We ran PET-OMAD-S (machine-learned potential) on Al₄N₃P [Cm, #8] and found that its volume is 12.6 Å³/atom. We ran LDA on Y4PNS2 [P2/m] and found that its volume is 18.9 Å³/atom. We ran SevenNet-0 (machine-learned potential) on CaAg2GeS4 [I222] and found that its volume is 22.3 Å³/atom. We ran HSE on Ge₇Si₃ [R3m, #160] (+1.6% biaxial strain parallel to (112̄0)) and found that its volume is 22.6 Å³/atom. We ran r²SCAN on ZnGaAl [F4̄3m, #216] and found that its volume is 17.5 Å³/atom. When CrFe₂I₆ [C2/m, #12] is calculated with rVV10, the volume is 31.5 Å³/atom. We ran r²SCAN on InGaAsSb [Pmm2, #25] (-4.5% [100] uniaxial strain) and found that its volume is 28.0 Å³/atom. We ran r²SCAN on Sn2C3Si3 [Cmm2] and found that its volume is 15.9 Å³/atom. We ran PET-MAD-S 1.6 (machine-learned potential) on ZrTi2CuN [P4/mmm] and found that its volume is 14.6 Å³/atom. We ran r²SCAN on Li₄HfS₄ [I4̄2m, #121] and found that its volume is 21.8 Å³/atom. When ZrRhPtPd [Pmmm, #47] is calculated with r²SCAN, the volume is 15.8 Å³/atom. When In₂Ga₃As₄Sb [R3m, #160] (-2% biaxial strain parallel to (0001)) is calculated with SG4, the volume is 25.2 Å³/atom.